Simulation summary

optB86b-vdW predicts that the ZrS2(1L)/In2Te3(1L) stack (polar In2Te3, α-In2Se3 prototype) (2×2 on √3×√3R30° cells, polar layer strained, change on switching the dipole from away from ZrS2 to toward it) (remark: not checked against measurements; rough, as the gap is nearly or fully closed) has a shift of the electrostatic potential in the vacuum above relative to that in the vacuum below of 1.116 V and an average ESP shift at ZrS2 sites relative to polar-layer sites of 0.276 V.
optB86b-vdW gives the ZrSe2(1L)/Al2Se3(1L) stack (polar Al2Se3, α-In2Se3 prototype) (1×1 cell on a 1×1 polar layer, mismatch taken up by the polar layer, as its dipole flips from pointing away from ZrSe2 to pointing at it) (remark: not checked against measurements; rough, as the gap is nearly or fully closed) a shift of the electrostatic potential in the vacuum above relative to that in the vacuum below of 3.089 V, a shift of the ZrSe2 valence band maximum relative to that of the polar layer of -1.370 eV, a conduction-band offset shift Δ[E_c(ZrSe2) − E_c(polar layer)] of -1.335 eV and an average ESP shift at ZrSe2 sites relative to polar-layer sites of 1.356 V.
rev-vdW-DF2 gives the HfSe2(1L)/In2S3(1L) stack (polar In2S3, α-In2Se3 prototype) (1×1 cell on a 1×1 polar layer, mismatch taken up by the polar layer, as its dipole flips from pointing away from HfSe2 to pointing at it) (remark: not checked against measurements; rough, as the gap is nearly or fully closed) a shift of the electrostatic potential in the vacuum above relative to that in the vacuum below of 2.833 V.
rev-vdW-DF2 gives a bilayer heterojunction with a GaS top layer and a polar CuGaP2Se6 bottom layer (commensurate √3×√3 on 1×1 cells, rotated by 30°, strain applied to the polar layer, as its dipole turns from pointing away from GaS to pointing at it) (remark: not checked against measurements) a shift of the electrostatic potential in the vacuum above relative to that in the vacuum below of 0.565 V and an average ESP shift at GaS sites relative to polar-layer sites of 0.253 V.